r2SCAN gives an O atom (bonded to 1 In and 2 Ga; to 2 In and 2 Ga without the defect; 3.11 Å from the defect) at an O vacancy (charge 0; the missing O was bonded to 2 In and 2 Ga; nearest metals Ga at 1.6 Å, In at 1.8 Å, In at 2.5 Å, Ga at 2.8 Å and Zn at 2.9 Å) in a-In–Ga–Zn–O with cation ratio In:Ga:Zn = 2:3:1 (remark: not checked against measurements; a learned potential made the glass; with the core hole its sign may differ) an initial-state O 1s core-level shift (CLS) from the mean O binding energy in the defect-free film of -0.18 eV and a defect-induced initial-state shift in the O 1s binding energy of the same atom of 0.40 eV.

r2SCAN gives an O atom (bonded to 4 In; 3.90 Å from the defect) at an O vacancy holding one H (charge -1; as H on metal; the missing O was bonded to 3 In and 1 Zn; nearest metals In at 2.1 Å, In at 2.1 Å, In at 2.4 Å, Zn at 2.4 Å and Zn at 3.0 Å) in InGaZnO4 with an amorphous structure (remark: not checked against measurements; a learned potential made the glass; it may ionize in a larger cell; metals trap two of the electrons, and in HSE06 such forms are almost never as stable as charge +1; without the cell's charged background, about 0.2 eV higher per unit of positive charge; with the core hole its sign may differ) an initial-state O 1s core-level shift (CLS) from the mean O binding energy in the defect-free film of -0.38 eV and a defect-induced initial-state shift in the O 1s binding energy of the same atom of -0.02 eV.

r2SCAN predicts that an O atom (bonded to 1 Ga and 3 Zn; 2.98 Å from the defect) at an O vacancy (charge 0; the missing O was bonded to 4 Zn; nearest metals Zn at 1.6 Å, Zn at 1.7 Å, Zn at 1.9 Å, Zn at 2.4 Å and Zn at 3.1 Å) in amorphous Ga-Zn oxide (Ga:Zn = 1:5) (remark: not checked against measurements; a learned potential made the glass; with the core hole its sign may differ) has an initial-state O 1s core-level shift (CLS) from the mean O binding energy in the defect-free film of -0.35 eV and a defect-induced initial-state shift in the O 1s binding energy of the same atom of 0.03 eV.

r2SCAN gives an O atom (bonded to 3 In and 1 Ga; 3.11 Å from the defect) at interstitial H (charge -1; as a hydroxyl; nearest metals In at 2.4 Å, In at 2.5 Å, In at 2.5 Å, In at 2.6 Å and Ga at 3.0 Å) in amorphous InGaO_x (In/Ga = 2/1) (remark: not checked against measurements; a learned potential made the glass; metals trap two of the electrons, and in HSE06 such forms are almost never as stable as charge +1; includes a lasting rearrangement of the glass; without the cell's charged background, about 0.2 eV higher per unit of positive charge; with the core hole its sign may differ) an initial-state O 1s core-level shift (CLS) from the mean O binding energy in the defect-free film of -0.20 eV and a defect-induced initial-state shift in the O 1s binding energy of the same atom of -0.27 eV.

r2SCAN predicts that an O atom (neighbours Ga at 1.93 Å (which has 5 O), Ga at 1.99 Å (5 O), Ga at 2.03 Å (4 O), In at 2.28 Å (5 O); 2.35 Å from the defect) at an O vacancy (charge 0; the missing O was bonded to 1 In and 2 Ga; nearest metals Ga at 1.6 Å, Ga at 1.8 Å, In at 2.5 Å, Ga at 3.0 Å and Zn at 3.2 Å) in a-In–Ga–Zn–O with cation ratio In:Ga:Zn = 1:3:2 (remark: not checked against measurements; a learned potential made the glass; with the core hole its sign may differ) has an initial-state O 1s core-level shift (CLS) from the mean O binding energy in the defect-free film of 0.50 eV and a defect-induced initial-state shift in the O 1s binding energy of the same atom of 0.46 eV.

r2SCAN gives an O atom (bonded to 3 Ga; 2.93 Å from the defect) at an O vacancy (charge 0; the missing O was bonded to 3 Ga; nearest metals Ga at 1.4 Å, Ga at 1.5 Å, Ga at 2.8 Å, Ga at 3.4 Å and Ga at 3.6 Å) in amorphous GaZnO_x (Ga/Zn = 2/1) (remark: not checked against measurements; a learned potential made the glass; includes a lasting rearrangement of the glass; with the core hole its sign may differ) an initial-state O 1s core-level shift (CLS) from the mean O binding energy in the defect-free film of -0.29 eV and a defect-induced initial-state shift in the O 1s binding energy of the same atom of -0.28 eV.

r2SCAN predicts that an O atom (bonded to 3 Ga; 3.99 Å from the defect) (the higher in shift of 2 such) at interstitial H (charge +1; as a hydroxyl; nearest metals Ga at 2.3 Å, Ga at 2.4 Å, Ga at 2.5 Å, Ga at 2.6 Å and Ga at 3.4 Å) in amorphous GaZnO_x (Ga/Zn = 5/1) (remark: not checked against measurements; a learned potential made the glass; includes a lasting rearrangement of the glass; without the cell's charged background, about 0.2 eV higher per unit of positive charge; with the core hole its sign may differ) has an initial-state O 1s core-level shift (CLS) from the mean O binding energy in the defect-free film of 0.17 eV and a defect-induced initial-state shift in the O 1s binding energy of the same atom of 0.17 eV.

r2SCAN gives an O atom (bonded to 3 In; 2.15 Å from the defect) at interstitial H (charge -1; as a hydroxyl; nearest metals In at 2.6 Å, In at 2.7 Å, In at 2.8 Å, Zn at 3.2 Å and In at 3.2 Å) in a-In–Ga–Zn–O with cation ratio In:Ga:Zn = 4:1:1 (remark: not checked against measurements; a learned potential made the glass; it may ionize in a larger cell; metals trap two of the electrons, and in HSE06 such forms are almost never as stable as charge +1; without the cell's charged background, about 0.2 eV higher per unit of positive charge; with the core hole its sign may differ) an initial-state O 1s core-level shift (CLS) from the mean O binding energy in the defect-free film of -0.73 eV and a defect-induced initial-state shift in the O 1s binding energy of the same atom of 0.00 eV.

r2SCAN gives an O atom (bonded to 2 In and 1 Ga; 2.75 Å from the defect) at an O vacancy with one H 2.4 Å away (charge -1; as H on metal; the missing O was bonded to 1 In, 1 Ga and 2 Zn; the metals nearest to the vacant site are In at 1.7 Å, In at 1.9 Å, Ga at 2.5 Å, In at 2.5 Å and In at 3.4 Å) in a-In–Ga–Zn–O with cation ratio In:Ga:Zn = 3:2:1 (remark: not checked against measurements; a learned potential made the glass; it may ionize in a larger cell; metals trap two of the electrons, and in HSE06 such forms are almost never as stable as charge +1; without the cell's charged background, about 0.2 eV higher per unit of positive charge; with the core hole its sign may differ) an initial-state O 1s core-level shift (CLS) from the mean O binding energy in the defect-free film of 0.30 eV and a defect-induced initial-state shift in the O 1s binding energy of the same atom of -0.03 eV.

r2SCAN predicts that an O atom (bonded to 2 Ga and 1 Zn; 2.81 Å from the defect) at an O vacancy (charge +2; the missing O was bonded to 2 Ga and 2 Zn; nearest metals Zn at 2.1 Å, Ga at 2.5 Å, Zn at 2.5 Å, Ga at 3.3 Å and Ga at 3.3 Å) in amorphous In-Ga-Zn oxide (In:Ga:Zn = 1:3:6) (remark: not checked against measurements; a learned potential made the glass; includes a lasting rearrangement of the glass; without the cell's charged background, about 0.2 eV higher per unit of positive charge; with the core hole its sign may differ) has an initial-state O 1s core-level shift (CLS) from the mean O binding energy in the defect-free film of 0.14 eV and a defect-induced initial-state shift in the O 1s binding energy of the same atom of -0.30 eV.

r2SCAN predicts that an O atom (bonded to 1 In and 2 Ga; 3.36 Å from the defect) at interstitial H (charge +1; as a hydroxyl; nearest metals Ga at 2.5 Å, In at 2.6 Å, In at 2.9 Å, Ga at 3.1 Å and Ga at 3.2 Å) in amorphous InGaO_x (In/Ga = 1/1) (remark: not checked against measurements; a learned potential made the glass; without the cell's charged background, about 0.2 eV higher per unit of positive charge; with the core hole its sign may differ) has an initial-state O 1s core-level shift (CLS) from the mean O binding energy in the defect-free film of -0.30 eV and a defect-induced initial-state shift in the O 1s binding energy of the same atom of 0.14 eV.

r2SCAN gives an O atom (bonded to 3 In and 1 Zn; 3.06 Å from the defect) at an O vacancy holding two H (charge 0; as two H on metals; the missing O was bonded to 2 In and 1 Ga; nearest metals In at 1.8 Å, Ga at 2.0 Å, In at 2.9 Å, Zn at 3.1 Å and In at 3.3 Å) in a-In–Ga–Zn–O with cation ratio In:Ga:Zn = 3:1:1 (remark: not checked against measurements; a learned potential made the glass; includes a lasting rearrangement of the glass; with the core hole its sign may differ) an initial-state O 1s core-level shift (CLS) from the mean O binding energy in the defect-free film of 0.25 eV and a defect-induced initial-state shift in the O 1s binding energy of the same atom of 0.30 eV.